Simulation summary

Crystal & System & Method & ⁶⁹Ga nuclear quadrupole coupling eQV_zz/h [MHz] & EFG asymmetry parameter η & N↑ − N↓ in the atom's Voronoi cell [electrons] & s contribution to the site's PAW-sphere spin magnetisation [electrons] & p-projected spin magnetization within the atom's PAW sphere [electrons] & d-orbital spin population in the atom's PAW sphere [electrons] \\
\hline
α-gallium nitride & pair made of Mn on the Ga site and Cd on the Ga site, charge -1, spin 2, about Cs symmetry, nucleus: Ga with 4 N at 1.94 to 1.95 Å, 3.2 Å from the atom with the most spin, mean of 2 alike & HSE06 & -4.45 & 0.48 & 0.008 & 0.003 & 0.004 & 0.002 \\